Relaxed structures from a DFT study of a Ge vacancy near the interface of SiO2 on relaxed Si0.25Ge0.75(001)

They can include metastable forms and reference structures, such as a clean host or a free molecule. Learned potentials proposed many of the starting structures, and made any amorphous part.

A periodic cell (Ge69H4O72Si66, charge +2), relaxed in HSE06:
211
Lattice="11.2212 0 0 0 11.2212 0 0.0683 0.5976 30.4881" pbc="T T T"
O 10.671 5.532 0.177
O 3.713 0.05 0.349
O 11.206 0.316 0.407
Ge 6.831 1.16 0.55
Ge 1.731 7.431 0.482
O 5.368 9.327 0.47
Si 4.835 4.822 0.714
Si 6.709 6.396 0.73
Si 1.012 1.513 0.818
Si 9.663 4.493 0.913
Si 10.134 10.399 0.857
Si 2.892 0.436 1.726
Si 5.908 8.397 1.7
Ge 5.736 2.928 1.906
Ge 2.935 5.814 1.872
Ge 0.103 8.646 1.996
Ge 8.48 0.199 2.189
Ge 11.075 3.014 2.173
Ge 8.341 5.776 2.329
Ge 1.887 9.834 3.088
Ge 4.221 1.627 3.324
Ge 1.479 4.425 3.323
Ge 4.326 7.262 3.256
Ge 7.062 9.825 3.329
Ge 9.889 7.262 3.461
Ge 7.074 4.165 3.553
Ge 9.917 1.567 3.754
Ge 5.598 0.091 4.681
Si 2.784 2.967 4.722
Ge 5.566 5.701 4.794
Ge 0.039 5.766 4.797
Si 2.949 8.6 4.814
Si 8.425 8.557 4.817
Si 8.467 2.939 5.046
Ge 1.224 1.502 5.895
Ge 1.441 7.23 6.147
Ge 6.955 1.518 6.192
Si 4.121 4.338 6.153
Si 9.839 4.414 6.237
Ge 7.007 7.133 6.175
Si 4.237 10.005 6.163
Ge 9.661 9.847 6.392
Ge 2.713 0.145 7.439
Ge 11.231 2.942 7.507
Ge 5.539 2.977 7.549
Ge 2.807 5.771 7.559
Ge 8.434 5.779 7.608
Si 0.075 8.589 7.594
Ge 5.601 8.599 7.552
Ge 8.387 0.224 7.668
Ge 4.108 1.582 8.946
Ge 9.85 1.614 9.026
Ge 1.423 4.334 8.97
Ge 7.016 4.335 8.993
Ge 4.199 7.191 8.984
Ge 9.808 7.237 8.995
Ge 7.004 9.933 9.029
Ge 1.423 9.972 8.998
Si 2.809 2.99 10.389
Si 8.441 2.985 10.391
Ge 11.197 5.732 10.371
Ge 5.588 5.758 10.385
Si 2.832 8.586 10.388
Si 8.423 8.606 10.409
Ge 5.562 11.394 10.376
Ge 11.227 11.376 10.425
Ge 1.429 7.149 11.743
Si 9.786 9.974 11.75
Ge 1.442 1.614 11.804
Ge 7.038 1.605 11.767
Si 9.787 4.348 11.771
Si 4.185 4.364 11.757
Ge 7.01 7.187 11.773
Si 4.207 9.958 11.751
Ge 8.403 5.734 13.147
Ge 11.155 8.537 13.079
Ge 11.217 3.026 13.207
Ge 5.631 3.06 13.151
Ge 2.804 5.714 13.194
Ge 5.565 8.583 13.187
Ge 2.892 11.393 13.154
Ge 8.445 11.374 13.172
Ge 1.378 9.948 14.404
Ge 4.329 1.61 14.578
Ge 9.807 1.614 14.618
Ge 9.813 7.094 14.556
Ge 4.119 7.187 14.63
Ge 7.062 9.929 14.578
Ge 1.426 4.353 14.722
Ge 6.978 4.463 14.676
Si 8.49 8.539 15.924
Si 2.642 8.598 15.911
Ge 0.067 11.356 15.915
Si 2.87 2.881 16.025
Si 8.411 3.03 15.981
Ge 5.745 11.379 16.001
Ge 11.219 5.823 16.13
Ge 5.553 5.922 16.133
Ge 3.753 10.377 17.017
Si 2.029 0.874 17.096
Si 10.294 9.529 17.093
Si 7.208 1.567 17.348
Si 0.811 7.843 17.253
Si 4.255 4.296 17.37
Si 7.054 7.389 17.428
Ge 9.904 4.199 17.48
H 10.929 3.143 17.922
O 8.417 0.933 18.285
O 7.76 6.261 18.343
Si 5.525 2.666 18.543
O 3.292 5.087 18.471
O 6.49 8.534 18.462
H 3.955 10.013 18.485
O 9.889 9.983 18.618
O 1.836 0.829 18.745
O 4.338 1.598 18.923
O 0.993 7.709 18.893
Si 8.877 5.492 19.219
Si 9.003 11.105 19.376
O 0.897 5.224 19.62
Si 2.912 1.592 19.693
Si 2.387 4.636 19.742
O 2.286 3.055 19.822
O 9.939 6.59 19.77
O 6.167 3.172 19.933
Si 0.318 6.696 19.966
Si 6.651 9.165 19.953
O 7.698 10.388 20.007
O 9.955 0.619 20.477
O 8.133 4.8 20.48
O 5.204 9.694 20.475
Si 6.692 4.258 20.989
O 7.158 8.034 21.008
O 3.175 0.996 21.148
O 2.995 5.138 21.134
O 5.589 5.434 21.051
O 3.974 7.523 21.268
O 0.671 7.129 21.472
Si 4.225 5.989 21.7
Si 4.418 9.006 21.726
Si 10.558 11.48 21.951
O 3.128 9.846 22.187
O 10.064 9.968 22.189
O 0.948 11.476 22.171
O 6.858 3.496 22.386
Si 2.554 11.358 22.356
Si 6.938 8.026 22.618
O 5.535 8.811 22.909
O 9.912 1.251 23.043
Si 0.499 6.88 23.056
O 6.905 6.51 23.161
O 4.209 5.834 23.306
O 11.023 5.459 23.373
O 8.135 8.728 23.393
Si 9.671 9.142 23.504
O 10.724 7.961 23.687
O 3.096 0.672 23.785
O 1.915 6.981 23.813
Si 6.577 3.06 23.909
O 5.207 2.23 24.057
O 7.737 2.041 24.367
Si 9.344 1.954 24.377
O 9.912 3.439 24.437
Si 3.205 6.3 24.486
Si 10.149 4.995 24.649
Si 7.176 5.931 24.65
Si 4.089 1.383 24.849
O 6.552 4.437 24.782
O 8.772 5.818 24.831
O 9.736 10.022 24.821
O 2.823 5.004 25.355
O 3.932 7.381 25.44
O 9.801 1.187 25.73
O 3.211 2.427 25.707
O 6.533 6.99 25.71
O 4.756 11.564 25.917
O 10.988 5.216 26.011
Si 10.252 10.893 26.029
O 0.646 10.796 26.174
Si 3.242 3.868 26.406
Si 5.193 7.591 26.425
O 5.216 9.154 26.869
O 4.674 4.177 27.091
Si 4.543 10.594 27.201
O 9.607 10.286 27.393
O 2.944 10.489 27.467
O 2.209 3.849 27.628
Si 10.751 5.125 27.588
Si 1.446 11.045 27.557
O 5.022 6.713 27.782
O 1.313 1.39 27.895
O 9.252 5.629 27.97
O 10.959 3.608 28.154
Si 5.255 5.17 28.209
O 0.589 6.145 28.294
Si 1.183 2.902 28.4
O 6.817 4.768 28.369
O 5.165 11.18 28.615
Si 10.316 9.769 28.74
O 0.66 10.218 28.72
O 10.326 8.178 28.997
Si 8.091 5.454 29.065
Si 0.182 7.09 29.538
O 4.542 4.994 29.659
H 7.657 2.318 29.841
O 7.557 6.849 29.751
O 1.545 2.913 29.977
O 9.519 10.438 29.982
Si 5.22 11.365 30.233
O 8.702 4.511 30.262
H 2.804 9.058 30.456

A periodic cell (Ge69H4O72Si66, charge +2), relaxed in HSE06:
211
Lattice="11.2212 0 0 0 11.2212 0 0.0683 0.5976 30.4881" pbc="T T T"
O 10.733 5.381 0.228
O 3.696 0.065 0.315
O 11.187 0.289 0.377
O 5.331 9.321 0.447
Ge 6.802 1.157 0.501
Ge 1.743 7.361 0.483
Si 4.83 4.807 0.716
Si 6.705 6.381 0.727
Si 0.969 1.487 0.848
Si 10.121 10.363 0.822
Si 9.658 4.414 0.978
Si 2.883 0.428 1.701
Si 5.869 8.381 1.67
Ge 5.741 2.921 1.893
Ge 2.923 5.758 1.896
Ge 0.111 8.616 1.964
Ge 8.41 0.147 2.106
Ge 11.01 2.857 2.323
Ge 8.348 5.786 2.328
Ge 1.931 9.772 3.013
Ge 4.316 7.249 3.24
Ge 4.226 1.62 3.304
Ge 1.435 4.379 3.34
Ge 7.023 9.793 3.293
Ge 7.074 4.174 3.549
Ge 9.88 7.292 3.46
Ge 9.751 1.297 3.864
Ge 5.62 0.115 4.667
Si 2.883 3.05 4.717
Ge 0.043 5.789 4.781
Ge 5.644 5.776 4.79
Si 2.966 8.613 4.796
Si 8.496 8.695 4.806
Si 8.44 2.92 5.032
Si 9.811 10.306 5.934
Ge 7.1 7.23 6.144
Ge 1.432 7.284 6.109
Si 4.277 10.015 6.143
Ge 6.926 1.561 6.223
Si 4.185 4.448 6.162
Si 9.842 4.418 6.192
Ge 1.585 1.763 6.263
Ge 11.213 8.817 7.39
Ge 2.803 5.846 7.545
Ge 5.646 8.626 7.538
Ge 2.853 11.354 7.548
Ge 8.428 0.201 7.554
Ge 5.55 3.049 7.567
Ge 11.201 3.017 7.575
Ge 8.466 5.815 7.574
Ge 9.827 7.335 8.91
Ge 9.815 1.603 9.001
Ge 4.179 1.659 9.01
Ge 1.45 4.419 8.991
Ge 7.045 4.397 8.986
Ge 4.22 7.242 8.969
Ge 1.415 10.012 8.991
Ge 7.051 9.994 8.984
Ge 11.192 5.836 10.337
Si 2.81 3.037 10.405
Si 8.457 3.023 10.372
Ge 5.599 5.802 10.375
Si 2.836 8.624 10.371
Si 8.43 8.642 10.374
Ge 5.624 11.423 10.38
Ge 11.234 11.424 10.418
Si 9.807 4.404 11.736
Ge 1.45 7.191 11.741
Si 4.219 10.006 11.729
Si 9.798 9.999 11.73
Ge 1.44 1.655 11.807
Ge 7.069 1.65 11.772
Si 4.203 4.408 11.755
Ge 7.022 7.234 11.757
Ge 5.642 3.092 13.145
Ge 8.41 5.768 13.126
Ge 11.162 8.569 13.073
Ge 2.897 11.424 13.143
Ge 11.218 3.077 13.195
Ge 2.813 5.749 13.191
Ge 5.568 8.619 13.172
Ge 8.466 11.401 13.163
Ge 1.387 9.976 14.399
Ge 9.819 7.121 14.547
Ge 4.335 1.639 14.566
Ge 9.82 1.649 14.607
Ge 4.13 7.22 14.625
Ge 7.072 9.959 14.564
Ge 1.432 4.386 14.717
Ge 6.992 4.494 14.663
Si 2.643 8.62 15.91
Si 8.491 8.563 15.917
Ge 0.068 11.38 15.909
Si 2.871 2.903 16.012
Si 8.414 3.052 15.971
Ge 5.752 11.406 15.986
Ge 11.22 5.85 16.127
Ge 5.562 5.942 16.122
Ge 3.763 10.4 17.003
Si 2.034 0.891 17.081
Si 10.293 9.554 17.091
Si 7.212 1.588 17.342
Si 0.809 7.867 17.259
Si 4.264 4.308 17.354
Si 7.057 7.405 17.423
Ge 9.906 4.216 17.472
H 10.932 3.158 17.906
O 8.416 0.953 18.284
O 7.772 6.283 18.339
Si 5.522 2.674 18.531
O 3.313 5.101 18.462
O 6.48 8.539 18.462
H 3.968 10.039 18.471
O 9.878 9.999 18.616
O 1.838 0.832 18.73
O 4.342 1.598 18.914
O 0.984 7.721 18.9
Si 8.874 5.497 19.218
Si 8.986 11.117 19.376
O 0.905 5.22 19.57
Si 2.913 1.591 19.68
Si 2.395 4.638 19.719
O 2.294 3.058 19.794
O 9.943 6.581 19.783
O 6.145 3.191 19.925
Si 0.325 6.68 19.958
Si 6.635 9.173 19.953
O 7.673 10.403 19.995
O 9.927 0.618 20.494
O 8.118 4.807 20.473
O 5.183 9.691 20.473
Si 6.679 4.266 20.987
O 7.15 8.055 21.018
O 3.161 0.997 21.139
O 2.987 5.131 21.12
O 5.58 5.445 21.071
O 3.951 7.52 21.277
O 0.702 7.051 21.474
Si 4.205 5.987 21.706
Si 4.395 9.006 21.725
Si 10.538 11.454 21.959
O 3.102 9.847 22.177
O 10.092 9.92 22.162
O 0.928 11.49 22.167
Si 2.533 11.361 22.346
O 6.846 3.487 22.377
Si 6.923 8.052 22.627
O 5.508 8.816 22.912
Si 0.478 6.79 23.049
O 9.864 1.18 23.075
O 6.914 6.533 23.164
O 4.17 5.821 23.311
O 11.038 5.351 23.376
O 8.103 8.794 23.402
Si 9.671 9.095 23.472
O 10.62 7.826 23.608
O 3.071 0.67 23.777
Si 6.546 3.056 23.898
O 1.867 6.945 23.855
O 5.178 2.222 24.047
Si 9.304 1.891 24.409
O 7.704 2.045 24.373
O 9.939 3.349 24.507
Si 3.177 6.273 24.506
Si 7.17 5.913 24.638
Si 10.149 4.919 24.656
Si 4.068 1.366 24.844
O 6.502 4.438 24.76
O 8.761 5.732 24.805
O 9.872 9.934 24.797
O 2.81 4.975 25.384
O 3.926 7.348 25.45
O 3.199 2.399 25.725
O 6.542 6.972 25.708
O 9.69 1.078 25.757
O 4.737 11.531 25.895
O 10.971 5.195 26.019
Si 10.255 10.819 26.039
O 0.647 10.851 26.213
Si 3.234 3.837 26.432
Si 5.198 7.563 26.424
O 5.22 9.128 26.86
O 4.672 4.149 27.103
Si 4.536 10.565 27.185
O 9.629 10.124 27.37
O 2.943 10.44 27.466
Si 10.74 5.062 27.593
Si 1.453 11.011 27.602
O 2.219 3.8 27.67
O 5.04 6.685 27.782
O 1.363 1.336 28.03
O 9.245 5.557 27.997
O 10.953 3.533 28.122
Si 5.253 5.143 28.221
O 0.582 6.065 28.316
Si 1.181 2.871 28.448
O 6.807 4.718 28.408
O 5.159 11.169 28.589
Si 10.325 9.66 28.742
O 0.666 10.122 28.718
Si 8.087 5.4 29.098
O 10.328 8.081 29.075
Si 0.191 6.979 29.585
O 4.519 4.987 29.663
H 7.622 2.31 29.788
O 7.562 6.811 29.756
O 9.519 10.382 29.949
O 1.466 2.963 30.041
Si 5.2 11.36 30.206
O 8.692 4.468 30.309
H 2.819 8.966 30.42

A periodic cell (Ge69H4O72Si66, charge +1, net moment 1 μB), relaxed in HSE06:
211
Lattice="11.2212 0 0 0 11.2212 0 0.0683 0.5976 30.4881" pbc="T T T"
O 10.68 5.505 0.175
O 3.706 0.042 0.36
O 11.205 0.317 0.402
Ge 1.728 7.435 0.508
O 5.37 9.318 0.459
Ge 6.826 1.162 0.552
Si 4.837 4.825 0.727
Si 6.712 6.396 0.745
Si 1.01 1.511 0.834
Si 9.668 4.479 0.928
Si 10.135 10.4 0.866
Si 2.889 0.437 1.742
Si 5.905 8.401 1.706
Ge 5.736 2.928 1.913
Ge 2.934 5.813 1.886
Ge 0.103 8.654 2.016
Ge 8.467 0.191 2.185
Ge 11.072 2.996 2.203
Ge 8.351 5.775 2.335
Ge 1.869 9.867 3.127
Ge 4.224 1.633 3.331
Ge 1.481 4.424 3.337
Ge 4.327 7.267 3.265
Ge 7.063 9.814 3.336
Ge 9.876 7.275 3.474
Ge 7.079 4.166 3.559
Ge 9.894 1.535 3.772
Ge 5.607 0.097 4.684
Si 2.811 2.989 4.736
Ge 5.588 5.72 4.807
Ge 0.043 5.779 4.798
Si 2.949 8.603 4.825
Si 8.451 8.598 4.845
Si 8.462 2.934 5.06
Ge 1.258 1.495 5.865
Ge 9.832 10.055 6.14
Ge 6.964 1.51 6.215
Si 4.139 4.361 6.155
Si 9.85 4.411 6.233
Ge 1.43 7.25 6.16
Ge 7.041 7.159 6.159
Si 4.248 10.006 6.166
Ge 2.725 0.151 7.44
Ge 0.023 2.927 7.492
Si 0.018 8.641 7.532
Ge 8.417 0.163 7.622
Ge 5.545 2.984 7.551
Ge 2.804 5.783 7.558
Ge 8.447 5.788 7.6
Ge 5.619 8.601 7.55
Ge 4.117 1.584 8.946
Ge 9.831 1.601 8.989
Ge 1.418 4.334 8.959
Ge 7.026 4.345 8.984
Ge 4.202 7.202 8.975
Ge 9.833 7.257 8.965
Ge 1.408 9.962 8.963
Ge 7.02 9.954 9.013
Si 2.81 2.995 10.381
Si 8.449 2.985 10.375
Ge 11.192 5.743 10.353
Ge 5.591 5.763 10.375
Si 2.826 8.594 10.371
Si 8.424 8.604 10.388
Ge 5.57 11.388 10.368
Ge 11.224 11.38 10.397
Si 4.187 4.369 11.747
Ge 1.429 7.151 11.728
Si 4.201 9.967 11.74
Si 9.788 9.975 11.73
Ge 1.438 1.612 11.786
Ge 7.042 1.607 11.754
Si 9.795 4.351 11.757
Ge 7.014 7.193 11.76
Ge 5.633 3.062 13.14
Ge 8.404 5.735 13.135
Ge 11.157 8.542 13.065
Ge 2.884 11.393 13.145
Ge 11.217 3.024 13.194
Ge 2.805 5.72 13.184
Ge 5.564 8.586 13.173
Ge 8.45 11.375 13.157
Ge 1.371 9.953 14.4
Ge 9.813 7.102 14.544
Ge 4.325 1.612 14.566
Ge 9.811 1.613 14.608
Ge 4.118 7.192 14.621
Ge 7.064 9.933 14.565
Ge 1.425 4.353 14.709
Ge 6.979 4.465 14.665
Si 8.49 8.543 15.919
Si 2.638 8.6 15.906
Ge 0.063 11.356 15.917
Si 2.867 2.882 16.018
Si 8.41 3.027 15.97
Ge 5.745 11.382 15.99
Ge 11.22 5.828 16.117
Ge 5.554 5.926 16.125
Ge 3.752 10.38 17.008
Si 2.026 0.874 17.093
Si 10.293 9.531 17.094
Si 7.208 1.567 17.341
Si 0.808 7.844 17.25
Si 4.255 4.296 17.358
Si 7.053 7.392 17.421
Ge 9.9 4.204 17.465
H 10.923 3.153 17.924
O 8.411 0.934 18.291
O 7.758 6.274 18.351
Si 5.525 2.668 18.53
O 3.3 5.084 18.475
O 6.486 8.537 18.462
H 3.952 10.02 18.478
O 9.883 9.978 18.625
O 1.839 0.829 18.748
O 4.344 1.597 18.924
O 0.991 7.705 18.895
Si 8.876 5.489 19.209
Si 8.998 11.104 19.376
O 0.901 5.216 19.619
Si 2.918 1.589 19.689
Si 2.393 4.632 19.74
O 2.293 3.052 19.832
O 9.94 6.58 19.778
O 6.154 3.181 19.928
Si 6.647 9.167 19.949
Si 0.319 6.687 19.962
O 7.694 10.389 20.015
O 9.949 0.617 20.483
O 8.131 4.799 20.475
O 5.201 9.696 20.478
Si 6.689 4.262 20.981
O 7.152 8.037 21.01
O 3.181 0.994 21.148
O 2.996 5.138 21.135
O 5.591 5.443 21.06
O 3.968 7.526 21.271
O 0.675 7.11 21.473
Si 4.222 5.992 21.701
Si 4.414 9.008 21.727
Si 10.558 11.479 21.953
O 3.124 9.848 22.192
O 10.08 9.962 22.192
O 0.949 11.486 22.174
O 6.855 3.497 22.38
Si 2.555 11.363 22.357
Si 6.935 8.033 22.618
O 5.529 8.811 22.912
O 9.908 1.242 23.051
Si 0.495 6.861 23.055
O 6.913 6.518 23.164
O 4.202 5.839 23.309
O 11.028 5.436 23.381
O 8.127 8.75 23.39
Si 9.671 9.135 23.502
O 10.699 7.931 23.674
O 3.096 0.676 23.787
O 1.904 6.978 23.823
Si 6.573 3.064 23.902
O 5.205 2.231 24.054
Si 9.339 1.945 24.386
O 7.733 2.046 24.363
O 9.921 3.425 24.46
Si 3.201 6.302 24.492
Si 10.152 4.984 24.661
Si 7.176 5.932 24.651
O 6.544 4.441 24.775
O 8.772 5.804 24.831
O 9.757 10.001 24.825
Si 4.089 1.385 24.853
O 2.824 5.005 25.363
O 3.931 7.384 25.441
O 9.776 1.165 25.736
O 3.215 2.433 25.71
O 6.533 6.993 25.708
O 4.758 11.567 25.919
O 10.988 5.22 26.02
Si 10.25 10.879 26.038
O 0.645 10.808 26.177
Si 3.246 3.871 26.417
Si 5.194 7.594 26.429
O 5.217 9.157 26.866
O 4.679 4.182 27.096
Si 4.543 10.598 27.208
O 9.611 10.261 27.396
O 2.943 10.489 27.457
O 2.215 3.847 27.639
Si 10.754 5.129 27.601
Si 1.446 11.048 27.564
O 5.024 6.714 27.781
O 1.32 1.392 27.902
O 9.254 5.627 27.977
O 10.964 3.608 28.155
Si 5.261 5.173 28.219
O 0.596 6.148 28.299
Si 1.187 2.904 28.416
O 6.823 4.772 28.367
O 5.157 11.184 28.618
O 0.663 10.213 28.717
Si 10.32 9.758 28.752
O 10.333 8.169 29.01
Si 8.095 5.452 29.079
Si 0.194 7.083 29.558
O 4.547 5 29.664
H 7.641 2.307 29.829
O 7.556 6.846 29.758
O 1.542 2.916 29.989
O 9.524 10.438 29.983
Si 5.216 11.365 30.245
O 8.705 4.503 30.267
H 2.794 9.057 30.455

A periodic cell (Ge69H4O72Si66, charge +1, net moment 1 μB), relaxed in HSE06:
211
Lattice="11.2212 0 0 0 11.2212 0 0.0683 0.5976 30.4881" pbc="T T T"
O 10.727 5.375 0.222
O 3.688 0.051 0.333
O 11.188 0.285 0.379
O 5.331 9.307 0.439
Ge 6.797 1.153 0.517
Ge 1.731 7.376 0.514
Si 4.826 4.809 0.73
Si 6.703 6.377 0.743
Si 10.116 10.369 0.843
Si 0.967 1.484 0.859
Si 9.659 4.407 0.987
Si 2.879 0.435 1.722
Si 5.868 8.38 1.678
Ge 5.737 2.919 1.905
Ge 2.917 5.761 1.909
Ge 0.104 8.634 1.998
Ge 8.409 0.154 2.125
Ge 11.007 2.853 2.333
Ge 8.351 5.779 2.335
Ge 1.913 9.809 3.064
Ge 4.217 1.634 3.32
Ge 4.32 7.244 3.251
Ge 7.016 9.793 3.296
Ge 1.444 4.366 3.351
Ge 9.873 7.287 3.474
Ge 7.079 4.165 3.558
Ge 9.774 1.28 3.891
Ge 5.607 0.109 4.671
Si 2.858 3.024 4.752
Ge 0.039 5.778 4.784
Ge 5.633 5.756 4.801
Si 2.973 8.608 4.807
Si 8.47 8.676 4.815
Si 8.448 2.912 5.042
Si 9.79 10.291 5.919
Ge 1.421 1.572 6.02
Ge 7.087 7.209 6.147
Ge 1.432 7.275 6.11
Ge 6.923 1.553 6.222
Si 4.166 4.427 6.155
Si 9.855 4.397 6.208
Si 4.267 10.017 6.163
Ge 11.214 8.818 7.382
Ge 2.827 0.186 7.503
Ge 0.042 2.97 7.514
Ge 2.8 5.835 7.548
Ge 5.645 8.622 7.54
Ge 8.429 0.196 7.556
Ge 5.544 3.041 7.565
Ge 8.472 5.805 7.574
Ge 9.834 7.331 8.903
Ge 4.169 1.638 8.992
Ge 9.833 1.62 8.968
Ge 1.431 4.389 8.964
Ge 7.044 4.388 8.979
Ge 4.213 7.239 8.964
Ge 1.433 10.028 8.96
Ge 7.05 9.994 8.983
Ge 11.204 5.824 10.321
Ge 5.62 0.205 10.372
Ge 11.235 0.203 10.392
Si 2.818 3.04 10.389
Si 8.465 3.019 10.359
Ge 5.6 5.8 10.367
Si 2.833 8.63 10.358
Si 8.435 8.64 10.368
Si 4.202 4.407 11.748
Si 9.809 4.405 11.726
Ge 1.444 7.193 11.724
Ge 7.023 7.232 11.749
Si 4.219 10.008 11.722
Si 9.804 10.005 11.718
Ge 7.075 1.644 11.759
Ge 1.442 1.656 11.788
Ge 5.646 3.091 13.134
Ge 8.413 5.769 13.12
Ge 11.169 8.576 13.062
Ge 2.895 11.426 13.133
Ge 11.221 3.075 13.182
Ge 2.815 5.756 13.18
Ge 5.569 8.62 13.164
Ge 8.472 11.403 13.154
Ge 1.383 9.985 14.397
Ge 9.822 7.13 14.537
Ge 4.335 1.641 14.557
Ge 9.825 1.648 14.598
Ge 4.128 7.225 14.618
Ge 7.076 9.962 14.556
Ge 1.434 4.389 14.705
Ge 6.993 4.493 14.655
Si 2.642 8.625 15.906
Si 8.495 8.567 15.915
Ge 0.069 11.385 15.91
Si 2.871 2.908 16.008
Si 8.417 3.05 15.964
Ge 5.753 11.407 15.98
Ge 5.563 5.945 16.115
Ge 11.224 5.858 16.116
Ge 3.762 10.403 17
Si 2.033 0.895 17.08
Si 10.296 9.559 17.091
Si 7.213 1.588 17.335
Si 4.264 4.312 17.348
Si 0.81 7.87 17.257
Si 7.06 7.405 17.414
Ge 9.908 4.222 17.46
H 10.932 3.167 17.907
O 8.407 0.955 18.297
O 7.768 6.289 18.346
Si 5.526 2.68 18.521
O 3.315 5.098 18.471
O 6.482 8.541 18.458
H 3.961 10.046 18.471
O 9.881 10.003 18.621
O 1.842 0.839 18.734
O 4.349 1.605 18.918
O 0.986 7.721 18.903
Si 8.876 5.497 19.209
Si 8.987 11.117 19.378
O 0.907 5.22 19.585
Si 2.92 1.594 19.68
Si 2.398 4.638 19.725
O 2.298 3.059 19.815
O 9.943 6.58 19.786
O 6.151 3.193 19.92
Si 6.639 9.169 19.947
Si 0.324 6.683 19.958
O 7.681 10.395 20.007
O 9.927 0.619 20.501
O 8.123 4.809 20.473
O 5.189 9.687 20.475
Si 6.684 4.264 20.982
O 7.148 8.044 21.012
O 3.173 0.994 21.138
O 2.987 5.135 21.129
O 5.582 5.441 21.074
O 3.957 7.519 21.286
O 0.692 7.062 21.477
Si 4.209 5.984 21.711
Si 4.403 9.006 21.728
Si 10.547 11.463 21.962
O 3.112 9.848 22.184
O 10.098 9.932 22.18
O 0.938 11.492 22.166
Si 2.544 11.364 22.347
O 6.85 3.486 22.374
Si 6.928 8.042 22.62
O 5.519 8.814 22.913
O 9.887 1.197 23.081
Si 0.484 6.804 23.054
O 6.914 6.526 23.163
O 4.179 5.817 23.317
O 11.033 5.37 23.384
O 8.114 8.774 23.391
Si 9.675 9.103 23.485
O 10.65 7.855 23.635
O 3.079 0.674 23.778
O 1.878 6.946 23.849
Si 6.556 3.055 23.896
O 5.191 2.217 24.048
Si 9.317 1.902 24.415
O 7.717 2.045 24.368
O 9.94 3.366 24.514
Si 3.184 6.273 24.51
Si 7.17 5.916 24.642
Si 10.151 4.935 24.669
Si 4.077 1.369 24.849
O 6.513 4.435 24.761
O 8.763 5.748 24.814
O 9.826 9.947 24.814
O 2.81 4.98 25.39
O 3.927 7.353 25.453
O 3.209 2.409 25.721
O 6.538 6.977 25.706
O 9.704 1.092 25.764
O 4.742 11.535 25.902
O 10.973 5.211 26.029
Si 10.246 10.825 26.051
O 0.64 10.834 26.207
Si 3.238 3.842 26.439
Si 5.197 7.568 26.431
O 5.218 9.133 26.863
O 4.675 4.158 27.106
Si 4.534 10.571 27.196
O 9.623 10.14 27.386
O 2.938 10.446 27.456
Si 10.743 5.078 27.607
Si 1.446 11.011 27.597
O 2.222 3.797 27.672
O 5.042 6.689 27.785
O 1.348 1.34 28.005
O 9.245 5.566 28.003
O 10.955 3.545 28.122
Si 5.258 5.147 28.231
O 0.586 6.08 28.324
O 6.813 4.725 28.402
Si 1.178 2.87 28.451
O 5.146 11.174 28.599
O 0.664 10.127 28.717
Si 10.323 9.667 28.758
Si 8.089 5.403 29.109
O 10.327 8.086 29.076
Si 0.192 6.99 29.603
O 4.525 4.989 29.668
H 7.608 2.294 29.791
O 7.557 6.81 29.764
O 1.468 2.949 30.039
O 9.519 10.386 29.963
Si 5.194 11.357 30.224
O 8.693 4.463 30.309
H 2.796 8.979 30.428
